Crystal	Symmetry	Case	Functional	Result	observed
anti-Ruddlesden–Popper Bi2Ca4O	-	-	GGA-PBEsol	heat of formation -1.58 eV atom⁻¹	-
MgIn2Se4	R-3m	-	CHGNet 0.3.0+D3(BJ) (machine-learned potential)	volume 26.6 Å^3/atom	-
Mg2Cd3Te5 (magnesium cadmium telluride)	Cm, no. 8	mercury-for-cadmium substitution (Hg_Cd) (site 2 of 3), 1 of 9 replaced	GGA-PBEsol	substitutional energy 0.51 eV	-
Hf4ZnSn	C2/m	-	DFT-LDA	volume 19.4 Å^3/atom	-
LaScSb2O6	R3m	-	SevenNet-0 (machine-learned potential)	volume 18.5 Å^3/atom	-
AsP	-	neutral arsenic-on-phosphorus antisite (As_P) (site 3 of 3) in a sheet, periodic cell with 36 atoms	GGA-PBEsol	out-of-plane distance between the outermost atoms 2.480 Å; average outward displacement of the defect's nearest neighbors 0.056 Å; maximum host-atom displacement 0.117 Å	-
baddeleyite-type TaNO	-	germanium-for-nitrogen substitution (Ge_N), 1 of 8 replaced	GGA-PBEsol	calculated maximum bandgap in the neighbourhood of the Fermi energy 0.461 eV; calculated E_gap (HOMO-LUMO) 0.000 eV	undoped TaNO (P21/c): band gap 2.5 eV
AuInSe2 (gold indium selenide)	R3m, no. 160	2D sheet, 2 layers thick	PBE+D3(BJ)	cleavage energy 0.38 J m⁻²	-
Al2B2N2AsP	P-6m2, no. 187	-	r2SCAN+D3(BJ)	calculated E_gap (HOMO-LUMO) 0.128 eV	-
Na2TaNbO6 (sodium tantalum niobium oxide)	R-3, no. 148	(11-20)-oriented surface, film 8.2 angstroms in thickness	GGA-PBEsol	mean nearest-neighbour distance 1.985 Å; geometric slab thickness excluding atomic radii 7.571 Å; shortest interatomic distance 1.780 Å	-
Y-Pd compound Y3Pd4	R-3, no. 148	neutral palladium-site vacancy (V_Pd) (site 1 of 3), Pd-rich limit, 28-atom supercell	SevenNet-l3i5 (machine-learned potential)	E_form 1.44 eV	-
ZnSnO3 (zinc tin oxide)	C2/m, no. 12	-	HSE06@PBE	calculated bandgap energy 2.35 eV	ZnSnO3 (phase not stated): band gap 3.5 eV (1e+20 carriers per cm³)